Ca2(O2)Cl2 (C2/m, monoclinic), (001) surface by r²SCAN+rVV10 => specific surface energy 0.10 J/m²
nickel(IV) oxide (NiO2) (Pnma, orthorhombic) by r²SCAN+U => calculated min. direct gap 1.08 eV
Cu3Ti2Ta2O12 (Pn-3, cubic) by r²SCAN+U => volumetric mass density 6.77 g/cm³, energy relative to competing phases 6 meV/atom
WFe2B2 (P4/mbm, tetragonal) by r²SCAN => energy relative to competing phases 18 meV/atom, DOS at the Fermi level 0.38 per eV per atom